Calculated properties

[LAK on r2SCAN geometries] amorphous InGaZnO4 of low density (4.75 g/cm³), Ga atom (bonded to 4 O; 3.28 Å from the defect) at an O vacancy (charge +2; the missing O was bonded to 2 In and 1 Ga; nearest metals In at 2.1 Å, In at 2.3 Å, Ga at 2.7 Å, Ga at 3.3 Å and Ga at 3.9 Å) (remark: such values missed their lab check; a learned potential made the glass): quadrupole coupling C_Q of ⁷¹Ga = 10.5 MHz
[PBE0-D3(BJ)//ωB97X-D3(BJ)] gaseous Ca(allyl)2, name: bis(allyl)calcium (remark: not checked against measurements): vertical ionization energy = 7.00 eV, adiabatic ionization energy = 6.70 eV, adiabatic electron affinity = 0.36 eV, anion vertical detachment energy = 0.64 eV